RPBE on rescaled r2SCAN geometries predicts that an unsupported Ø 1.2 nm nanowire with [110] axial orientation, made of rhodium aluminide (Pm-3m, cubic) (36 atoms per repeat, as Al18Rh18, 300 K, current along the wire) (remark: not checked against measurements) has a majority-spin ballistic conductance fraction G$_{maj}$/(G$_{maj}$ + G$_{min}$) of 52 %.